formula, space group, system, theory, remark, result
chalcopyrite MgSiP2, -, "Hf-on-Mg substitution (Hf_Mg), on 1 of 10 sublattice sites", r²SCAN, -, a-axis length 5.710 Å; mean distance between the dopant and its 4 nearest neighbours 2.532 Å; change in cell volume per atom 0.403 %
BaVRuO6, P312, "(11-20) surface, 5.1 Å film", r2SCAN+D3(BJ)-ATM, not the ground state; doubtful: it includes the strain energy of another functional's geometry, surface energy 0.45 J/m^2
SnGe2Si5, I-42m, -, r²SCAN, -, orientationally averaged effective hole mass (harmonic average) 0.163 m_0; median energy of optical transitions 3.863 eV
AlAu2, -, "(110) thin film, with a thickness of about 10 Å", GGA-PBEsol, -, workfunction 4.69 eV
YRh2B2C, -, "(100) film, about 8 Å thick", r²SCAN, -, calculated band-gap energy 0.00 eV
Pt2Th(100), I4/mmm, 4.1 Å thick layer, GGA-PBEsol, -, workfunction 4.02 eV
Pd5Fe3(110), P4/mmm, 5.7 Å thick layer, HSE, doubtful: it includes the strain energy of another functional's geometry, surface energy 1.50 J/m^2
MgLi6Na9, R3m, intermediate pair configuration, GGA-PBEsol, -, D(E) averaged from about 0.4 eV below to about 0.4 eV above E_F 0.498 states/eV per atom
AuNaC2(110), P4/mmm, 7.9 Å thick layer, GGA-PBEsol, -, surface energy 0.18 J/m^2
AlPtCa(100), P4/nmm, 4.2 Å thick layer, MACE-MPA-0 (machine-learned potential), -, surface energy 0.84 J/m^2
Co4Zn4Pt, Cm, -, PET-OMat-S (machine-learned potential), -, G_Hill 45.41 GPa; VRH-averaged elastic modulus E 122.7 GPa; highest Γ-point phonon frequency of the simulation cell 222.4 1/cm; mixing energy relative to PtZn8 and PtCo8 in the I4/mmm structure 37.93 meV atom⁻¹; ν_VRH 0.351; polycrystalline longitudinal sound velocity 4.444 km s⁻¹
V4NbTi, F-43m, "Zr-on-Nb substitution (Zr_Nb), on 1 of 4 sublattice sites", GGA-PBEsol, -, D(E) averaged from about 0.4 eV below to about 0.4 eV above E_F 1.640 states/eV per atom